First-principles data

Within r2SCAN+rVV10, LuBiCl6 (P-6) is found to have an E_form of -1.9 eV per atom.
tetragonal Ti2AgAl (P4/mmm) was studied in r2SCAN meta-GGA (remark: the magnetic order is undecided), where its largest atom-resolved magnetic moment equals 0.81 μB, its saturation magnetization equals 0.36 T, its spin polarization ratio at the Fermi energy (absolute value) equals 28 % and its energetic preference for ferromagnetism over the lowest-lying alternative ordering equals 1 meV per magnetic atom.
hexagonal Ni6GaSn (P-6m2) was studied in r2SCAN+rVV10, where its computed electronic band gap equals 0.0 eV.
Within r2SCAN+U, cubic KU2O6 (Fm-3m) is found to have a theoretical density of 6.71 g/cc and an energy relative to competing phases of 43 meV/atom.
Within r2SCAN+U+V, rhombohedral VTcF6 (R-3) (element: V) is found to have a mean Hubbard parameter U from r2SCAN linear-response calculations of 6.86 eV and a metal–ligand ⟨V⟩ (LR, r2SCAN) of 1.75 eV.
Within r2SCAN meta-GGA, tetragonal Ba3CdTiN4 (P4/nmm) is found to have an E_form of -0.9 eV per atom.
Within r2SCAN+U, monoclinic Cs3Co3FeO8 (P2) is found to have a theoretical density of 4.40 g/cc.
Within r2SCAN meta-GGA, Y2ScAs2 (P4/mbm) is found to have a volume of 23 Å3/atom.
monoclinic LiFeF4 (P2/c) was studied in r2SCAN+U, where its E_form equals -2.8 eV per atom.
cubic Tl3TaSe4 (I-43m) was studied in r2SCAN+rVV10, where its incompressibility equals 26 GPa.
orthorhombic CoTi2O5 (Cmcm) was studied in DFT (PBE), where its largest atom-resolved magnetic moment equals 2.35 μB, its saturation magnetization equals 0.00 T and its energetic preference for ferromagnetism over the lowest-lying alternative ordering equals -39 meV per magnetic atom.
tetragonal EuRhGeH (P4/nmm) was studied in r2SCAN meta-GGA, where its magnetic moment per atom equals 1.7 μB/atom.
Within r2SCAN meta-GGA, V2Mn2Fe (P4/nmm) is found to have a largest atom-resolved magnetic moment of 3.43 μB, a saturation magnetization of 0.77 T and a spin polarization ratio at the Fermi energy (absolute value) of 28 %.
Within PBEsol+DMFT at 600 K, orthorhombic BaCoF4 (Cmc2_1) (double counting: following, kelvin: 600) is found to have a site-averaged persistent magnetic moment μ_Co in DMFT of 2.9 μB.
monoclinic Ba2Fe4Cr2O11 (C2) was studied in r2SCAN+U, where its largest atom-resolved magnetic moment equals 3.72 μB and its energetic preference for ferromagnetism over the lowest-lying alternative ordering equals -237 meV per magnetic atom.
Within r2SCAN meta-GGA, rhombohedral Tl2BaTe2 (R-3m) is found to have an electronic dielectric permittivity ε_el (r2SCAN meta-GGA) of 8.82.
Within r2SCAN+rVV10, TaI5 (C2/m) is found to have a lattice energy (E_latt) of 197.3 kJ/mol.
orthorhombic ScMnBi2 (Pmma) was studied in r2SCAN meta-GGA, where its largest atom-resolved magnetic moment equals 4.22 μB, its saturation magnetization equals 0.45 T, its spin polarization ratio at the Fermi energy (absolute value) equals 75 % and its energetic preference for ferromagnetism over the lowest-lying alternative ordering equals 44 meV per magnetic atom.
Within r2SCAN meta-GGA, KMg2PS (P3m1) is found to have a volume of 24 Å3/atom.
Within r2SCAN+rVV10, orthorhombic CsMnTiSe3 (Cmcm) (remark: the magnetic order is undecided) is found to have a largest atom-resolved magnetic moment of 3.98 μB, a saturation magnetization of 0.00 T, a spin polarization ratio at the Fermi energy (absolute value) of 0.0 % and an energetic preference for ferromagnetism over the lowest-lying alternative ordering of 0.0 meV per magnetic atom.
Within r2SCAN meta-GGA, CrNiRh (Cmmm) (no spin) is found to have a volume of 12 Å3/atom.
trigonal Li4CaCdO4 (P-3m1) was studied in r2SCAN+rVV10, where its E_form equals -2.1 eV per atom.
Within optB86b-vdW, triclinic (H3O)Cl·H2O (P1) is found to have an E_form of -1.0 eV per atom.
orthorhombic Th(PO4)Cl (Pbcm) was studied in r2SCAN+rVV10, where its computed electronic band gap equals 4.2 eV.
Within DFT (PBE), orthorhombic Mn4Fe2As3 (Amm2) is found to have a theoretical density of 7.85 g/cc, an energy relative to competing phases of 9 meV/atom, a cohesion energy of 3.99 eV per atom and an electronic density of states at the Fermi level N(E_F) of 0.32 per eV per atom.
Within HSEsol, Cs4Sb2I3Cl9 (P4/nmm) is found to have an E_form of -1.4 eV per atom.
Within r2SCAN+rVV10, tetragonal CaIn2Te4 (I422) is found to have a magnetic moment per atom of 0.0 μB/atom.
Within r2SCAN meta-GGA, spinel CdFe2O4 is found to have an incompressibility of 170 GPa.
rhombohedral ZnZrF6 (R-3) was studied in r2SCAN meta-GGA, where its incompressibility equals 13 GPa.
Within r2SCAN meta-GGA, tetragonal NaTlF4 (I4_1/amd) is found to have a theoretical density of 6.52 g/cc, an energy relative to competing phases of -37 meV/atom and a cohesion energy of 3.49 eV per atom.
SrPb2I6 (P-31m) was studied in HSE06 hybrid DFT, where its computed smallest valence-to-conduction band separation at the same k-point equals 3.47 eV.
Within r2SCAN meta-GGA, Cs2KZrOF5 (I4mm) is found to have a computed electronic band gap of 5.7 eV.